DFT results

Formula & System & Theory & Remark & ΔEB(O 1s, initial state) with respect to the pristine-film O average [eV] \\
\hline
amorphous In-Ga-Zn-O (In:Ga:Zn = 1:1:4) & O atom (neighbours Ga at 1.83 Å (which has 4 O), Zn at 1.93 Å (4 O), Zn at 1.94 Å (4 O)), defect-free, quenched sample 5 & r2SCAN meta-GGA & not checked against measurements; a learned potential made the glass & -0.24 \\